Calculated properties

According to binary-encounter-Bethe (BEB) theory on G0W0 levels//ωB97X-D3(BJ), gaseous Co(SiH3) (name: (silyl)cobalt) (remark: not checked against measurements) has an electron-impact total ionization cross section (TICS) at 50 eV of 8.77 Å², an electron-impact total ionization cross section (TICS) at 70 eV of 9.16 Å², an electron-impact total ionization cross section (TICS) at 100 eV of 9.02 Å², an electron-impact total ionization cross section (TICS) at 200 eV of 7.56 Å², an electron-impact total ionization cross section (TICS) at 500 eV of 4.80 Å² and an electron-impact total ionization cross section (TICS) at 1000 eV of 3.03 Å².

According to binary-encounter-Bethe (BEB) theory on G0W0 levels//ωB97X-D3(BJ), gaseous MoCp (name: (cyclopentadienyl)molybdenum) (remark: not checked against measurements) has an electron-impact total ionization cross section (TICS) at 50 eV of 19.6 Å², an electron-impact total ionization cross section (TICS) at 70 eV of 20.1 Å², an electron-impact total ionization cross section (TICS) at 100 eV of 19.1 Å², an electron-impact total ionization cross section (TICS) at 200 eV of 14.8 Å², an electron-impact total ionization cross section (TICS) at 500 eV of 8.55 Å² and an electron-impact total ionization cross section (TICS) at 1000 eV of 5.15 Å².

According to binary-encounter-Bethe (BEB) theory on G0W0 levels//ωB97X-D3(BJ), gaseous Ga(NEtMe)2 (name: bis(ethylmethylamido)gallium) (remark: not checked against measurements) has an electron-impact total ionization cross section (TICS) at 50 eV of 25.4 Å², an electron-impact total ionization cross section (TICS) at 70 eV of 26.8 Å², an electron-impact total ionization cross section (TICS) at 100 eV of 26.0 Å², an electron-impact total ionization cross section (TICS) at 200 eV of 20.7 Å², an electron-impact total ionization cross section (TICS) at 500 eV of 12.4 Å² and an electron-impact total ionization cross section (TICS) at 1000 eV of 7.58 Å².

According to binary-encounter-Bethe (BEB) theory on G0W0 levels//ωB97X-D3(BJ), gaseous Ga(NH2)2 (name: diamidogallium) (remark: not checked against measurements) has an electron-impact total ionization cross section (TICS) at 50 eV of 8.54 Å², an electron-impact total ionization cross section (TICS) at 70 eV of 9.03 Å², an electron-impact total ionization cross section (TICS) at 100 eV of 8.86 Å², an electron-impact total ionization cross section (TICS) at 200 eV of 7.31 Å², an electron-impact total ionization cross section (TICS) at 500 eV of 4.58 Å² and an electron-impact total ionization cross section (TICS) at 1000 eV of 2.89 Å².

At the binary-encounter-Bethe (BEB) theory on G0W0 levels//ωB97X-D3(BJ) level, gaseous TiF (name: titanium monofluoride) (remark: not checked against measurements) shows an electron-impact total ionization cross section (TICS) at 50 eV of 5.72 Å², an electron-impact total ionization cross section (TICS) at 70 eV of 6.01 Å², an electron-impact total ionization cross section (TICS) at 100 eV of 5.95 Å², an electron-impact total ionization cross section (TICS) at 200 eV of 4.98 Å², an electron-impact total ionization cross section (TICS) at 500 eV of 3.11 Å² and an electron-impact total ionization cross section (TICS) at 1000 eV of 1.94 Å².

According to binary-encounter-Bethe (BEB) theory on G0W0 levels//ωB97X-D3(BJ), gaseous Zr(SH) (name: (sulfanyl)zirconium) (remark: not checked against measurements; a ground state's spin is unsure) has an electron-impact total ionization cross section (TICS) at 50 eV of 12.2 Å², an electron-impact total ionization cross section (TICS) at 70 eV of 11.9 Å², an electron-impact total ionization cross section (TICS) at 100 eV of 10.8 Å², an electron-impact total ionization cross section (TICS) at 200 eV of 7.92 Å², an electron-impact total ionization cross section (TICS) at 500 eV of 4.39 Å² and an electron-impact total ionization cross section (TICS) at 1000 eV of 2.60 Å².

At the binary-encounter-Bethe (BEB) theory on G0W0 levels//ωB97X-D3(BJ) level, gaseous AlMe2(PH3) (name: dimethyl(phosphine)aluminium) (remark: not checked against measurements) shows an electron-impact total ionization cross section (TICS) at 50 eV of 16.0 Å², an electron-impact total ionization cross section (TICS) at 70 eV of 16.0 Å², an electron-impact total ionization cross section (TICS) at 100 eV of 14.8 Å², an electron-impact total ionization cross section (TICS) at 200 eV of 11.0 Å², an electron-impact total ionization cross section (TICS) at 500 eV of 6.14 Å² and an electron-impact total ionization cross section (TICS) at 1000 eV of 3.64 Å².

According to binary-encounter-Bethe (BEB) theory on G0W0 levels//ωB97X-D3(BJ), gaseous HfHF2 (name: difluorohydridohafnium) (remark: not checked against measurements) has an electron-impact total ionization cross section (TICS) at 50 eV of 6.58 Å², an electron-impact total ionization cross section (TICS) at 70 eV of 7.16 Å², an electron-impact total ionization cross section (TICS) at 100 eV of 7.22 Å², an electron-impact total ionization cross section (TICS) at 200 eV of 6.14 Å², an electron-impact total ionization cross section (TICS) at 500 eV of 3.85 Å² and an electron-impact total ionization cross section (TICS) at 1000 eV of 2.41 Å².

At the binary-encounter-Bethe (BEB) theory on G0W0 levels//ωB97X-D3(BJ) level, gaseous Fe(NO) (name: nitrosyliron) (remark: not checked against measurements; a ground state's spin is unsure; spin-contaminated) shows an electron-impact total ionization cross section (TICS) at 50 eV of 6.84 Å², an electron-impact total ionization cross section (TICS) at 70 eV of 7.34 Å², an electron-impact total ionization cross section (TICS) at 100 eV of 7.40 Å², an electron-impact total ionization cross section (TICS) at 200 eV of 6.42 Å², an electron-impact total ionization cross section (TICS) at 500 eV of 4.17 Å² and an electron-impact total ionization cross section (TICS) at 1000 eV of 2.65 Å².

At the binary-encounter-Bethe (BEB) theory on G0W0 levels//ωB97X-D3(BJ) level, gaseous Sc(MeCp) (name: (methylcyclopentadienyl)scandium) (remark: not checked against measurements) shows an electron-impact total ionization cross section (TICS) at 50 eV of 19.9 Å², an electron-impact total ionization cross section (TICS) at 70 eV of 20.4 Å², an electron-impact total ionization cross section (TICS) at 100 eV of 19.4 Å², an electron-impact total ionization cross section (TICS) at 200 eV of 15.0 Å², an electron-impact total ionization cross section (TICS) at 500 eV of 8.68 Å² and an electron-impact total ionization cross section (TICS) at 1000 eV of 5.24 Å².

According to binary-encounter-Bethe (BEB) theory on G0W0 levels//ωB97X-D3(BJ), gaseous Nb(OEt)2 (name: diethoxoniobium) (remark: not checked against measurements) has an electron-impact total ionization cross section (TICS) at 50 eV of 20.9 Å², an electron-impact total ionization cross section (TICS) at 70 eV of 22.0 Å², an electron-impact total ionization cross section (TICS) at 100 eV of 21.4 Å², an electron-impact total ionization cross section (TICS) at 200 eV of 17.1 Å², an electron-impact total ionization cross section (TICS) at 500 eV of 10.1 Å² and an electron-impact total ionization cross section (TICS) at 1000 eV of 6.12 Å².

At the binary-encounter-Bethe (BEB) theory on G0W0 levels//ωB97X-D3(BJ) level, gaseous Ir(iPr-amd)(CO)2 (name: dicarbonyl(N,N'-diisopropylacetamidinato)iridium) (remark: not checked against measurements) shows an electron-impact total ionization cross section (TICS) at 50 eV of 37.8 Å², an electron-impact total ionization cross section (TICS) at 70 eV of 40.2 Å², an electron-impact total ionization cross section (TICS) at 100 eV of 39.4 Å², an electron-impact total ionization cross section (TICS) at 200 eV of 31.7 Å², an electron-impact total ionization cross section (TICS) at 500 eV of 18.8 Å² and an electron-impact total ionization cross section (TICS) at 1000 eV of 11.4 Å².